Computed values

Q: What does DFT (PBEsol) give for Al4 Co1 Cu1 Ni2 (No. 47)?
A: The lowest optical phonon at the zone centre (negative if imaginary) is 109.9 cm⁻¹, the electron-phonon coupling constant λ is 0.304 and the electrons' mean free path at 300 K is 11.48 nm.

Task: estimate the r2SCAN meta-GGA result for S8 Ti3 Zr1 (No. 166) (at 1.5 GPa) (remark: doubtful).
Answer: lowest optical phonon at the zone centre (negative if imaginary) -86.45 cm⁻¹

Q: What does SevenNet-l3i5 (machine-learned potential) give for Al1 Co4 Ga5 Ir2 (No. 139)?
A: The lowest optical phonon at the zone centre (negative if imaginary) is 76.86 cm⁻¹.

Q: What does DFT (PBEsol) give for Ag1 F6 Te1 (No. 225) (+2.4% biaxial strain in the (111) plane, other dimensions held)?
A: The lowest optical phonon at the zone centre (negative if imaginary) is 59.55 cm⁻¹.

Q: What does r2SCAN meta-GGA give for Ge4 Mo1 W1 (No. 65) (at 3 GPa)?
A: The lowest optical phonon at the zone centre (negative if imaginary) is 132.4 cm⁻¹.

Q: What does DFT (PBEsol) give for Co2PdPt5 (I4/mmm) (-1.2% uniaxial strain along [001])?
A: The lowest optical phonon at the zone centre (negative if imaginary) is 62.80 cm⁻¹.

Task: estimate the DFT (PBEsol) result for Ag1 V1 (No. 51).
Answer: lowest optical phonon at the zone centre (negative if imaginary) 79.85 cm⁻¹

Q: What does vdW-DF3-opt1 give for NiAs-type NbS (No. 194) (+3% biaxial strain in the (10-10) plane)?
A: The lowest optical phonon at the zone centre (negative if imaginary) is 121.0 cm⁻¹.

Q: What does r2SCAN meta-GGA give for C1 Si1 Sn2 (No. 187)?
A: The lowest optical phonon at the zone centre (negative if imaginary) is 45.84 cm⁻¹.

Task: estimate the PET-OMat-S (machine-learned potential) result for O5 Os2 (No. 12).
Answer: lowest optical phonon at the zone centre (negative if imaginary) 122.6 cm⁻¹

Task: estimate the HSE06+D3(BJ) result for Cl4 S1 Sc4 Se3 (No. 42) (+2% biaxial strain in the (001) plane).
Answer: lowest optical phonon at the zone centre (negative if imaginary) 82.72 cm⁻¹

Q: What does SevenNet-0 (machine-learned potential) give for KNa2TlBrCl3 (Pm) (-1.5% biaxial strain in the (001) plane)?
A: The lowest optical phonon at the zone centre (negative if imaginary) is 44.58 cm⁻¹.